Calculated properties

TlLaSe2 (No. 166), element: Tl / r²SCAN, harmonic / r2SCAN rms vibrational amplitude of Tl per Cartesian direction at 298 K: 0.166 Å